Computed values

| Compound | Space group | Method | Remark | Energy of mixing from Pb3S2Se and Sn3S2Se in the I4/mmm structure [meV/atom] |
|---|---|---|---|---|
| SnPb5S4Se2 | No. 65 | DFT-HSE06 | doubtful: it includes the strain energy of another functional's geometry | -0.721 |